| crystal | symmetry | case | theory | remark | activation energy of diffusion at a fixed vacancy concentration [eV] |
|---|---|---|---|---|---|
| RhAl | #221 | Ru diffusing by the vacancy mechanism, on the Rh sublattice, in a pair with one Rh vacancy | PBEsol on r2SCAN geometries | the same calculation in r2SCAN missed its lab check | 4.11 |
| TiSi | #62 | Au diffusing by the vacancy mechanism, replacing silicon, paired with a silicon vacancy, with b < c < a | PBEsol on r2SCAN geometries | the same calculation in r2SCAN missed its lab check | 2.94 |
| Mo₂C | #60 | Pd diffusing by the vacancy mechanism, replacing molybdenum, paired with a molybdenum vacancy, with a < c < b | RPBE on r2SCAN geometries | the same calculation in r2SCAN missed its lab check | 2.36 |
| W₂C | #162 | Ir diffusing by the vacancy mechanism, on the W sublattice, in a pair with one W vacancy | optB86b-vdW on r2SCAN geometries | the same calculation in r2SCAN missed its lab check | 2.42 |